We ran ωB97M-V//ωB97X-D3(BJ) on gaseous InH3(PMe3) (name: trihydrido(trimethylphosphine)indium) and found that its energy change on geometry relaxation after vertical ionization of the neutral (cation breaks into loosely associated fragments) is -2.47 eV.

We ran r2SCAN ΔSCF on an O atom (neighbours Ga at 1.83 Å (which has 4 O), In at 2.10 Å (5 O), In at 2.30 Å (5 O)) in amorphous InGaZnO4 (cooled at 270 K/ps) (defect-free, quenched sample 3) (remark: not checked against measurements; a learned potential made the glass) and found that its O 1s chemical shift in binding energy, referenced to the average of all O sites in the defect-free film is -0.18 eV.

When In at the Zn position (In_Zn) in ZnO (charge +1, atom: O with 3 Zn at 2.00 to 2.02 Å and 1 In at 2.06 Å, 2.1 Å from the defect) is calculated with r2SCAN ΔSCF (remark: such values missed their lab check), the O 1s core-level shift relative to the perfect crystal is 0.79 eV, the initial-state O 1s binding-energy shift with respect to the pristine crystal is 0.87 eV and the screening contribution to the O 1s binding-energy shift with respect to the pristine crystal is -0.08 eV.

When the band of the antisymmetric deformation of CH3 bonded to N (4 modes per cell) at the reacting site after the step O-H* + O-Hf(C5H5)(NMe2)2* → (O)2Hf(C5H5)(NMe2)* + HNMe2 (earlier: HfCp(NMe2)3 binds at O-H and loses NMe2 as HNMe2) on amorphous SiO₂ with a surface OH density of 4.1 nm⁻² (computational cell 1.5 nm² in area) is calculated with r2SCAN+rVV10 (remark: such values missed their lab check in r2SCAN+rVV10; one small patch, and a learned potential made the glass; the product may have lower forms), the harmonic vibrational frequency of the band's lowest mode is 1469 cm^-1, the upper end of the band's harmonic frequency range is 1510 cm^-1, the ν̃_harm (E ⊥ surface) is 1504 cm^-1 and the infrared absorption wavenumber (harmonic approx., in-plane field) is 1486 cm^-1.